{"compound": "hydroxylated monoclinic HfO2(-111) slab carrying 2.3 bridging and 2.3 terminal OH groups per square nanometer", "system": "band of the Mo-Cl stretch of Cl bonded to Mo (mixed with the Hf-O stretch of O bonded to Hf and Mo; one mode per cell) at the reacting site before the step O-MoO2Cl* + H2O → O-MoO2(OH)* + HCl (earlier: MoO2Cl2 binds at O-H and loses Cl as HCl), cell area 1.3 nm²", "method": "r2SCAN+rVV10", "remark": "not checked against measurements", "infrared intensity (per cell, field normal to the surface) [km/mol]": 4.9}
{"compound": "a-InGaZnO4 (6.9 OH/nm²)", "system": "band of the wag of CH2 bonded to C and N (mixed with the umbrella of CH3 bonded to C; 2 modes per cell) at the reacting site before the step O-H* + O-SiH2(NEt2)* → (O)2SiH2* + HNEt2 (earlier: SiH2(NEt2)2 binds at O-H and loses NEt2 as HNEt2), cell area 1.2 nm²", "method": "DFT-PBEsol", "remark": "not checked against measurements; one small patch, and a learned potential made the glass", "infrared intensity (per cell, field normal to the surface) [km/mol]": 9.6}
{"compound": "bare Ge(100), with buckled dimers (p(2×2))", "system": "band of the rock of CH3 bonded to N (the 2nd highest in wavenumber of 4 such; one mode per cell) at the reacting site after the step SiMe3(NMe2) → SiMe3* + NMe2*, 1.3 nm² cell", "method": "DFT-PBEsol", "remark": "not checked against measurements; the product may have lower forms; rough, from few k-points", "infrared intensity (per cell, summed over both in-plane directions) [km/mol]": 160}
{"compound": "a-SiO2 (4.1 OH/nm²)", "system": "band of the Si-O stretch of O bonded to Ru and Si (mixed with the Si-O stretch of OH bonded to Si; one mode per cell) at the reacting site before the step O-H* + O-Ru(EtCp)* → (O)2Ru* + EtCpH (earlier: Ru(EtCp)(dmpd) binds at O-H and loses dmpd as Hdmpd; dmpd = 2,4-dimethylpentadienyl), cell area 1.5 nm²", "method": "DFT-PBEsol", "remark": "not checked against measurements; one small patch, and a learned potential made the glass", "infrared intensity (per cell, field normal to the surface) [km/mol]": 7.9}
{"compound": "β-Si3N4(0001) (OH: 6.0 nm⁻², NH: 6.0 nm⁻²)", "system": "band of the antisymmetric C-H stretch of CH3 bonded to N (the higher in wavenumber of 2 such; 3 modes per cell) at the reacting site after the step O-H* + Hf(NMe2)4 → O-Hf(NMe2)3* + HNMe2, cell area 1.5 nm²", "method": "DFT-PBEsol", "remark": "not checked against measurements; the product may have lower forms; rough, from few k-points", "infrared intensity (per cell, summed over both in-plane directions) [km/mol]": 47}
{"compound": "Si0.5Ge0.5(100), with OH on each dimer's Si and H on its Ge, on alternate sides of the row", "system": "band of the bend of OH bonded to Si (mixed with the Si-O stretch of OH bonded to Si; motion of the slab's own bonds; 2 modes per cell) at the reacting site after the step O-H* + SiMe3(NMe2) → O-SiMe3* + HNMe2, 1.2 nm² cell", "method": "DFT-PBEsol", "remark": "not checked against measurements; one random arrangement of the alloy; the product may have lower forms", "infrared intensity (per cell, field normal to the surface) [km/mol]": 6.4}
{"compound": "pristine Ru(0001) slab", "system": "band of the C-C stretch of CH3 bonded to C (one mode per cell) at the reacting site before the step Et* → CH2=CH2* + H* (earlier: Et is adsorbed alone), cell area 1.0 nm²", "method": "r2SCAN+rVV10", "remark": "not checked against measurements", "infrared intensity (per cell, field normal to the surface) [km/mol]": 1.4}
{"compound": "otherwise H-covered Si(110)", "system": "band of the scissor of PH2 bonded to Ge (one mode per cell) at the reacting site after the step PH3(g) → PH2* + H* (at two bonded surface atoms (bare Ge and bare Ge)), 1.3 nm² cell", "method": "DFT-PBEsol", "remark": "not checked against measurements; the product may have lower forms", "infrared intensity (per cell, field normal to the surface) [km/mol]": 0.0}
{"compound": "zinc-blende ZnS(110), with one H2S for each top Zn, a third of them split into SH and H", "system": "band of the bend of SH bonded to Zn (mixed with the bend of SH bonded to three Zn; one mode per cell), 1.2 nm² cell", "method": "r2SCAN+rVV10", "remark": "not checked against measurements", "infrared intensity (per cell, field normal to the surface) [km/mol]": 4.9}
{"compound": "pristine Co(0001) slab", "system": "band of the in-plane vibration of H bonded to three Co (the higher in wavenumber of 2 such; one mode per cell) at the reacting site after the step EtSH → SEt* + H* (EtSH dissociates at a bond to H), cell area 0.8 nm²", "method": "DFT-PBEsol", "remark": "not checked against measurements; the product may have lower forms", "infrared intensity (per cell, field normal to the surface) [km/mol]": 0.0}
{"compound": "pristine Mo(110) slab", "system": "band of the C-C stretch of C bonded to two C and two Mo (mixed with the bend of CH bonded to two C and two Mo; C-C stretch of CH bonded to two C and Mo; one mode per cell) at the reacting site after the step C5H5* → C5H4* + H* (earlier: Cp is adsorbed alone), cell area 1.1 nm²", "method": "rev-vdW-DF2", "remark": "not checked against measurements; the product may have lower forms", "infrared intensity (per cell, field normal to the surface) [km/mol]": 0.0}
{"compound": "hydroxylated α-Al2O3(1-102), with 4.1 terminal OH and 4.1 bridging OH per nm²", "system": "band of the O-H stretch of hydrogen-bonded OH bonded to three Al (3 modes per cell) at the reacting site before the step O-H* + SiMe3(NMe2) → O-SiMe3* + HNMe2, 1.2 nm² cell", "method": "rev-vdW-DF2", "remark": "not checked against measurements", "infrared intensity (per cell, field normal to the surface) [km/mol]": 450}